Calculated properties

formula, symmetry, system, theory, result
Ag₂MnSeO₆, R3, "spin spiral, turn angle 120°", PBEsol, total magnetic moment per atom 0.00 μB per atom
Sb₂InSn, Cmmm, -, LDA, volume per atom 27.6 Å3/atom
CaPdSn, P2₁/c, -, HSE12s, mean density of states in a window of roughly ±0.4 eV centred on E_F 0.328 states/eV per atom
Sr₂AsCl, R-3m, -, HISS, elastic stiffness constant C13 17.24 GPa; elastic stiffness constant C33 40.14 GPa; elastic stiffness constant C44 16.27 GPa; Poisson's ratio from the Hill-averaged bulk and shear moduli 0.249; longitudinal sound velocity v_l (polycrystalline) 3.804 km s⁻¹; polycrystalline transverse sound velocity 2.199 km s⁻¹
EuCu, P6₃/mmc, -, PBEsol, lowest optical-branch frequency at the BZ center (negative for an imaginary mode) 21.26 cm^-1
Cd₂Be₄Se₃S₃, P1, -, r2SCAN, volume per atom 18.9 Å3/atom
Cd₂Hg₃S₅, R3m, +1.2% [1-100] uniaxial strain, PBEsol, elastic strain energy 0.473 meV per atom; uniaxial stress (tension positive) 0.563 GPa
Fe₄Ni₂InGa, P-4m2, keeping the Fe₄Ni₂AlGa lattice, r2SCAN-L, mean density of states in a window of roughly ±0.2 eV centred on E_F 0.479 states/eV per atom; spin polarization near E_F -10.41 %; highest spin moment of any atom 2.679 μB